DFT results

With r²SCAN, we obtain for BC8 Ge ((111) biaxial strain, ε = -2%) a density of electronic states g(E) within roughly 0.2 eV on either side of the Fermi level of 0.155 states/eV per atom.

Calculations on CoPd₅Ge₃ (space group Amm2) with r²SCAN yield a density of electronic states g(E) within roughly 0.2 eV on either side of the Fermi level of 0.464 states/eV per atom.

Calculations on La2Ni2GaAs (space group Imm2) (+0.5% biaxial strain in the (001) plane) with GGA-PBEsol yield a density of electronic states g(E) within roughly 0.2 eV on either side of the Fermi level of 0.636 states/eV per atom, an elastic strain energy of 0.238 meV/atom and an average in-plane stress (tensile positive) of 0.493 GPa.

With r²SCAN, we obtain for rock-salt CrN (space group Fm-3m) (-3% uniaxial strain along [111], other dimensions held) (remark: not the ground state; doubtful: the average over energy may be far from the value at the Fermi level itself, and can even change the other way) a density of electronic states g(E) within roughly 0.2 eV on either side of the Fermi level of 0.451 states/eV per atom.

With GGA-PBEsol, we obtain for TaSbSe₅ (space group I4mm) a density of electronic states g(E) within roughly 0.2 eV on either side of the Fermi level of 0.433 states/eV per atom.

With WC, we obtain for half-Heusler MnPdSb a density of electronic states g(E) within roughly 0.2 eV on either side of the Fermi level of 0.290 states/eV per atom, an average Fermi velocity of 7.678 10⁵ m/s, a spin polarisation in the vicinity of the Fermi level of 54.79 % and a largest single-site spin moment (m_max) of 3.868 Bohr magnetons. In experiments on it, the ordered moment is 3.95 μB (half-Heusler, for Mn, spin moment only, XMCD sum rules).

With GGA-PBE, we obtain for ZrTiN2 (space group P4/mmm) (-2.4% biaxial strain in the (001) plane, other dimensions held) a density of electronic states g(E) within roughly 0.2 eV on either side of the Fermi level of 0.402 states/eV per atom, an average Fermi velocity of 7.460 10⁵ m/s, an elastic strain energy of 28.64 meV/atom and an average in-plane stress (tensile positive) of -18.51 GPa.

With MS2, we obtain for Ti₅C₂N₃ (space group R-3m) (-3% equibiaxial strain in (0001), other strain components zero) a density of electronic states g(E) within roughly 0.2 eV on either side of the Fermi level of 0.292 states/eV per atom, an elastic strain energy of 42.51 meV/atom and an average in-plane stress (tensile positive) of -23.87 GPa.

With AM05, we obtain for GaInNAs (space group R3m) ((0001) biaxial strain, ε = +2.4%) a density of electronic states g(E) within roughly 0.2 eV on either side of the Fermi level of 0.252 states/eV per atom.

With LDA, we obtain for VMoTe₄ (space group P-6m2) a density of electronic states g(E) within roughly 0.2 eV on either side of the Fermi level of 0.427 states/eV per atom, a spin polarisation in the vicinity of the Fermi level of -12.94 % and a largest single-site spin moment (m_max) of 0.669 Bohr magnetons.

With GGA-PBE, we obtain for ZrHfN (space group Cmmm) a density of electronic states g(E) within roughly 0.2 eV on either side of the Fermi level of 0.462 states/eV per atom.

Calculations on Cd₃Na (space group Pm-3m) with AM05 yield a density of electronic states g(E) within roughly 0.2 eV on either side of the Fermi level of 0.354 states/eV per atom, a polycrystalline shear modulus in the Voigt-Reuss-Hill approximation of 14.87 GPa, a Hill Young's modulus E_H of 39.66 GPa, a C11 of 52.47 GPa, a C12 of 33.40 GPa and a C44 of 20.03 GPa.

With r²SCAN, we obtain for Al₃Cu₂Ni (space group Fmm2) a density of electronic states g(E) within roughly 0.2 eV on either side of the Fermi level of 0.400 states/eV per atom.

With GGA-PBEsol, we obtain for CaAgZn (space group C2/m) (-1.5% biaxial strain in the (001) plane) a density of electronic states g(E) within roughly 0.2 eV on either side of the Fermi level of 0.550 states/eV per atom, an elastic strain energy of 3.082 meV/atom and an average in-plane stress (tensile positive) of -1.381 GPa.

Calculations on Hf₂Ba₂Se₃Te₃ (space group P-6m2) (P = 3 GPa) with MS2 yield a density of electronic states g(E) within roughly 0.2 eV on either side of the Fermi level of 0.286 states/eV per atom.

With LDA, we obtain for Al₃GaSb₄ (space group Pmm2) (P = 4 GPa) (remark: doubtful: the k-mesh, or the interpolation on it, may be too coarse) a density of electronic states g(E) within roughly 0.2 eV on either side of the Fermi level of 0.457 states/eV per atom.

Calculations on an atomically thin sheet of CuO (-1.2% in-plane uniaxial strain perpendicular to the shortest lattice vector) with LDA yield a density of electronic states g(E) within roughly 0.2 eV on either side of the Fermi level of 0.454 states/eV per atom and a uniaxial membrane stress (negative in compression) of -1.155 N/m.

With LDA, we obtain for RePdTe₄ (space group P-3m1) a density of electronic states g(E) within roughly 0.2 eV on either side of the Fermi level of 0.906 states/eV per atom.

Calculations on ε-TiH2 (space group I4/mmm) with GGA-PBEsol yield a density of electronic states g(E) within roughly 0.2 eV on either side of the Fermi level of 0.379 states/eV per atom and an average Fermi velocity of 2.502 10⁵ m/s.

With r²SCAN, we obtain for Sn₂Si₃CGe₄ (space group Imm2) (+2% equibiaxial strain in (001), other strain components zero) a density of electronic states g(E) within roughly 0.2 eV on either side of the Fermi level of 0.097 states/eV per atom, an elastic strain energy of 9.360 meV/atom and an average in-plane stress (tensile positive) of 3.473 GPa.

With GGA-PBE, we obtain for Cr3Si-type Nb₃Sb (remark: doubtful) a density of electronic states g(E) within roughly 0.2 eV on either side of the Fermi level of 0.490 states/eV per atom.

Calculations on NiRu₃Si₄ (space group R3) (in the Co₃NiSi₄ lattice) with GGA-PBE yield a density of electronic states g(E) within roughly 0.2 eV on either side of the Fermi level of 0.609 states/eV per atom.

Calculations on Ti₂KCP (space group P4mm) with GGA-PBEsol yield a density of electronic states g(E) within roughly 0.2 eV on either side of the Fermi level of 0.303 states/eV per atom.

With r²SCAN, we obtain for NdGeSi (space group Imma) a density of electronic states g(E) within roughly 0.2 eV on either side of the Fermi level of 0.895 states/eV per atom, a spin polarisation in the vicinity of the Fermi level of 50.82 % and a largest single-site spin moment (m_max) of 2.939 Bohr magnetons.

With GGA-PBEsol, we obtain for Pt6GeSi2 (space group P-6) (+3% biaxial strain in the (0001) plane, other dimensions held) a density of electronic states g(E) within roughly 0.2 eV on either side of the Fermi level of 0.206 states/eV per atom, an elastic strain energy of 36.97 meV/atom and an average in-plane stress (tensile positive) of 12.37 GPa.

Calculations on RuHfC (space group P-62m) with GGA-PBE yield a density of electronic states g(E) within roughly 0.2 eV on either side of the Fermi level of 0.481 states/eV per atom.

Calculations on VHfO₄ (space group R-3m) with GGA-PBEsol yield a density of electronic states g(E) within roughly 0.2 eV on either side of the Fermi level of 0.488 states/eV per atom, a spin polarisation in the vicinity of the Fermi level of 100 % and a largest single-site spin moment (m_max) of 1.075 Bohr magnetons.

With AM05, we obtain for MoW₇ (space group C2/m) ((001) biaxial strain, ε = -2.4%) a density of electronic states g(E) within roughly 0.2 eV on either side of the Fermi level of 0.487 states/eV per atom.

Calculations on NbZrC₂ (space group R-3m) with GGA-PBE yield a density of electronic states g(E) within roughly 0.2 eV on either side of the Fermi level of 0.314 states/eV per atom and an average Fermi velocity of 6.344 10⁵ m/s.

With LDA, we obtain for PtIrW₂ (space group Pmm2) a density of electronic states g(E) within roughly 0.2 eV on either side of the Fermi level of 0.487 states/eV per atom and an average Fermi velocity of 5.465 10⁵ m/s.

Calculations on ThCu2Ge2 (space group P4/nmm) with optB88-vdW yield a density of electronic states g(E) within roughly 0.2 eV on either side of the Fermi level of 0.302 states/eV per atom.

Calculations on IrTi₂HfSi₄ (space group Pm) (+3% equibiaxial strain in (001), other strain components zero) with GGA-PBE yield a density of electronic states g(E) within roughly 0.2 eV on either side of the Fermi level of 0.520 states/eV per atom.